Calculated properties

* Pb7SnS6Se2 (P-1), neutral lead vacancy defect (next to 3 S and 3 Se), 32-atom cell, chemical potentials of the pure elements: SevenNet-l3i5 (machine-learned potential) energy of formation 1.3 eV
* spinel Ni2GeO4, lithium-for-nickel substitution, 1 in every 8 substituted: r²SCAN+rVV10 (remark: doubtful: it includes the strain energy of another functional's geometry) ΔE_sub -1.1 eV
* In2Te5(II), 2D sheet, number of layers: 3: HSE06+D3(BJ) calculated minimum direct band gap 1.513 eV
* Ba3Zn4Ge2 (110) surface (C2/m), 8.2 Å thick film: HISS calculated band gap 0.0 eV
* TiPd2Zn3 (P4mm), neutral Ti vacancy, 24-atom cell, from the pure elements: hybrid DFT (HSE06) (remark: doubtful: it includes the strain energy of another functional's geometry) energy of formation 1.4 eV
* U2Co2Al (100) surface (P4/mbm), 3.5 Å thick film: DFT (r2SCAN) (remark: doubtful) magnetization M 1.0 μB/atom
* V2Pt3 (I4/mmm), neutral interstitial carbon atom, in the platinum-rich limit, using a cell of 25 atoms: DFT (PBEsol) energy of formation 0.7 eV
* ordered ScTiSi0.25Ge0.75 (I4mm): WC (remark: doubtful: it includes the strain energy of another functional's geometry) formation energy per atom -0.8 eV per atom
* Ti3RhZn2 (P4mm), neutral titanium vacancy defect (next to 9 Ti and 5 Zn), 24-atom cell, chemical potentials of the pure elements: BEEF-vdW energy of formation 2.5 eV
* KNaLi2S2 (P4mm), neutral Li vacancy, 24-atom cell, from the pure elements: WC (remark: doubtful: it includes the strain energy of another functional's geometry) energy of formation 3.2 eV
* Ag5Cu2 (R-3m), zinc-for-silver substitution (site 1 of 3), 1 in every 20 substituted: DFT (PBEsol) (remark: doubtful) ΔE_sub -0.3 eV
* Cs2CaCl2I2 (I4/mmm), Te substituting for I, 1 in 10: DFT (PBEsol) ΔE_sub 2.8 eV